Ru(C2H5)* + O* → Ru(C2H4)* + OH* step on the (10-11) surface of Ru | r2SCAN+rVV10//rev-vdW-DF2 (remark: this method puts whole depositions too far uphill) | reaction energy (each species adsorbed separately) 0.18 eV
clean (110) facet of Mo, reaction AlMe3 → C3H8Al* + H* (by C-H scission; AlMe3 = trimethylaluminium), supercell area of 1.12 nm² | rev-vdW-DF2//r2SCAN+rVV10 (remark: not checked against measurements) | reaction energy (from the separated reactants to the adsorbed products, with the surface annealed) -2.76 eV